Simulation summary

[r²SCAN] SrAgF4 in I41/a: electron density-of-states effective mass = 6.9 m₀, conduction band effective density of states Nc at room temperature = 4.6e+20 cm⁻³, spacing of the two lowest conduction bands in the spin channel of the CBM = 3.45 eV, hole effective mass = 19 m₀, DOS effective mass m*_DOS (holes) = 31 m₀, NV (300 K) = 4.3e+21 cm⁻³
[r2SCAN+rVV10] KIBrF in No. 160: electron density-of-states effective mass = 0.78 m₀, conduction band effective density of states Nc at room temperature = 1.7e+19 cm⁻³, energy of the next conduction band above the lowest one = 3.32 eV, hole effective mass = 2.6 m₀, DOS effective mass m*_DOS (holes) = 4.5 m₀, NV (300 K) = 2.4e+20 cm⁻³
[r²SCAN] GdBiV2O8 in No. 119: electron density-of-states effective mass = 1.0 m₀, conduction band effective density of states Nc at room temperature = 2.5e+19 cm⁻³, spacing of the two lowest conduction bands in the spin channel of the CBM = 0.56 eV, separation between Ec↑ and Ec↓ = 0.08 eV, hole effective mass = 1.6 m₀, DOS effective mass m*_DOS (holes) = 2.2 m₀
[r2SCAN+rVV10] C7H8S3 in No. 19: electron density-of-states effective mass = 7.5 m₀, conduction band effective density of states Nc at room temperature = 5.1e+20 cm⁻³, energy of the next conduction band above the lowest one = 0.00 eV, hole effective mass = 7.0 m₀, DOS effective mass m*_DOS (holes) = 11 m₀, NV (300 K) = 8.9e+20 cm⁻³
[r²SCAN] Ba3B10O17Br2 in No. 15: electron density-of-states effective mass = 0.58 m₀, conduction band effective density of states Nc at room temperature = 1.1e+19 cm⁻³, energy of the next conduction band above the lowest one = 0.06 eV, hole effective mass = 12 m₀, DOS effective mass m*_DOS (holes) = 7.8 m₀, NV (300 K) = 5.4e+20 cm⁻³
[r2SCAN+U] Fe7Ti5O18 in P1: electron density-of-states effective mass = 13 m₀, conduction band effective density of states Nc at room temperature = 1.2e+21 cm⁻³, spacing of the two lowest conduction bands in the spin channel of the CBM = 0.03 eV, separation between Ec↑ and Ec↓ = 0.54 eV, hole effective mass = 13 m₀, DOS effective mass m*_DOS (holes) = 5.8 m₀
[r²SCAN] Nd3Cu3Sb4 in I-43d: electron density-of-states effective mass = 0.38 m₀, conduction band effective density of states Nc at room temperature = 6e+18 cm⁻³, energy of the next conduction band above the lowest one = 0.00 eV, hole effective mass = 0.84 m₀, DOS effective mass m*_DOS (holes) = 3.7 m₀, NV (300 K) = 1.8e+20 cm⁻³
[r2SCAN+rVV10] SnSe in R3m: electron density-of-states effective mass = 0.79 m₀, conduction band effective density of states Nc at room temperature = 1.8e+19 cm⁻³, energy of the next conduction band above the lowest one = 0.94 eV, hole effective mass = 0.12 m₀, DOS effective mass m*_DOS (holes) = 0.79 m₀, NV (300 K) = 1.8e+19 cm⁻³; vs lab value: SnSe (orthorhombic, distorted NaCl, Pnma): hole mass 0.15 m_e